vanadium platinum germanide (VPtGe) (space group P2_1/m) by DFT-PBEsol -> ΔEf -0.45 eV atom⁻¹
Ni3Co (space group P63/mmc) by DFT-r2SCAN -> magnetic moment per atom 1.05 Bohr magnetons per atom [lab value: Co0.25Ni0.75 (alloy, fcc, Fm-3m): saturation moment per atom = 0.876 μB (298 K)]
PtNi5Al6 (space group Cmmm) by DFT-PBEsol -> ΔEf -0.70 eV atom⁻¹
nickel platinum silicide (Ni5PtSi3) (space group Amm2) by DFT-r2SCAN -> ΔEf -0.53 eV atom⁻¹
MnZn12 intermetallic (space group Im-3) by DFT-r2SCAN -> cell volume per atom 14.9 Å³/atom
MnTaNb intermetallic (space group P3m1) by DFT-PBEsol (remark: without LO-TO splitting) -> highest Γ-point phonon frequency 234 1/cm
scandium tin phosphide (Sc8SnP6) (space group R-3), pressure: 1.5 GPa by DFT-PBEsol -> elastic stiffness constant C33 60.47 GPa, elastic stiffness constant C44 60.01 GPa, Poisson's ratio (Voigt–Reuss–Hill average) 0.296, polycrystalline P-wave velocity 5.340 km s⁻¹, isotropic aggregate VS 2.872 km s⁻¹, elastic Debye temperature θD 349.7 K
HfAg3 intermetallic (space group Pm-3m) by SevenNet-0 (machine-learned potential) -> Hill shear modulus 27.91 GPa, polycrystalline Young's modulus (Hill) 76.77 GPa, elastic stiffness constant C11 124.8 GPa, elastic stiffness constant C12 91.64 GPa, elastic stiffness constant C44 39.53 GPa, Poisson's ratio (Voigt–Reuss–Hill average) 0.375
V4Se7S (space group P3m1), spins alternating (0001) planes by rVV10 -> magnetic moment per atom 0.00 Bohr magnetons per atom
double perovskite La2LiO6Ru by DFT-r2SCAN -> shortest Ru–neighbor distance in the first coordination shell 1.952 Å, distance from ruthenium to the furthest atom in its first coordination sphere 1.960 Å
magnesium lead zinc telluride (Mg2PbZnTe4) (space group Pm), +1% uniaxial deformation along [100] by GW (G0W0 from PBEsol) -> computed electronic band gap 1.18 eV
brownmillerite-type Al2Ca2O5, pressure: 2 GPa by DFT-HSE06 -> cell volume per atom 11.2 Å³/atom
AlAsIn2N2 (space group P3m1), (0001) biaxial strain, ε = -2% by DFT-r2SCAN -> (0001) out-of-plane strain 1.449 %
SrCaFeSnO6 (space group F-43m) by PBEsol+U+SOC -> magnetic moment per atom 0.41 Bohr magnetons per atom
Pb3Sn2HgSe6 (space group C2/m) by DFT-PBEsol -> DOS near EF (about ±0.4 eV) 0.187 states/eV per atom, Hill shear modulus 20.11 GPa, polycrystalline Young's modulus (Hill) 53.88 GPa, Poisson's ratio (Voigt–Reuss–Hill average) 0.339, polycrystalline P-wave velocity 3.227 km s⁻¹, isotropic aggregate VS 1.591 km s⁻¹
GeMnSe4 (space group P2/m), ↑↓↑↓ spin stacking of (010) planes by DFT-HSE06 -> computed electronic band gap 0.00 eV
Nb6MoCo intermetallic (space group Pmmm) by DFT-r2SCAN -> cell volume per atom 16.7 Å³/atom
iron aluminum silicide (Fe2Al2Si) (space group P-3m1) by DFT-HSE06 -> computed electronic band gap 0.00 eV
Sn2Pb2GeSTe4 (space group Imm2), +1% biaxial strain in the (001) plane by DFT-PBEsol -> cell volume per atom 30.6 Å³/atom
Ca2CoPt3 intermetallic (space group C2/m) by DFT-PBEsol -> ΔEf -0.71 eV atom⁻¹
silver selenide (AgSe) (space group I4/m) by TASK -> DOS near EF (about ±0.2 eV) 0.314 states/eV per atom
Pd2Ga3 (space group P63/mmc) by DFT-PBEsol (remark: without LO-TO splitting) -> highest Γ-point phonon frequency 201 1/cm
yttrium iodide (YI3) (space group P6_3/m) by PBEsol+U -> softest optical mode frequency at q = 0 (negative if unstable) 22.54 1/cm
C4H6Cl10Si4 (space group P-1), pressure: 8 GPa by HSE06+D3(BJ) -> computed direct gap Eg,dir 6.111 eV, hole effective mass (harmonic mean over directions) 1.551 m0